DFT results

An O atom (bonded to 3 In and 1 Zn at 2.11 to 2.26 Å) in indium zinc oxide (amorphous, 2 In per 1 Zn) (defect-free quenched configuration #7) was studied in r²SCAN with semicore states (remark: such values missed their lab check; a learned potential made the glass), where its ¹⁷O quadrupolar coupling constant C_Q equals 2.64 MHz.
Within r²SCAN, an O atom (bonded to 2 In, 1 Ga and 1 Zn; 3.29 Å from the defect) at an O vacancy holding one H (charge +1; as H on metal; the missing O was bonded to 3 In and 1 Ga; nearest metals Ga at 1.8 Å, In at 2.2 Å, In at 2.5 Å, In at 2.8 Å and In at 3.6 Å) in amorphous In-Ga-Zn oxide (In:Ga:Zn = 10:1:1) (remark: not checked against measurements; a learned potential made the glass; the structure isn't a minimum in HSE06; without the cell's charged background, about 0.2 eV higher per unit of positive charge; with the core hole its sign may differ) is found to have an initial-state O 1s core-level shift (CLS) from the mean O binding energy in the defect-free film of 0.45 eV and an initial-state contribution to the O 1s binding energy shift, referenced to the same atom with no defect present of -0.14 eV.
A pair made of Lu at the Hf position and La at the Hf position in monoclinic hafnium(IV) oxide (charge -1, spin 1/2, about C1 symmetry, nucleus: Hf with 7 O at 2.04 to 2.22 Å, 3.03 Å from the atom with the most spin) was studied in r²SCAN on HSE06 geometries (remark: this charge is never the stable one; the isotropic part lacks core polarization), where its A_iso(¹⁷⁷Hf) equals -6.90 MHz and its ¹⁷⁷Hf anisotropic hyperfine parameter b (A∥ = a + 2b) equals -0.37 MHz.
Within r²SCAN+rVV10, the band of the Si-O stretch of OH bonded to Ga and Si (one mode per cell) at the reacting site after the step O-H* + GaMe3 → O-GaMe2* + CH4 on α-cristobalite SiO₂(101) surface with 4.9 single silanol groups per nm² (1.6 nm² per periodic cell) (remark: such values missed their lab check in r2SCAN+rVV10; the product may have lower forms) is found to have an ω_harm of 861 cm⁻¹ and a harmonic wavenumber after deuteration (H → D) of 861 cm⁻¹.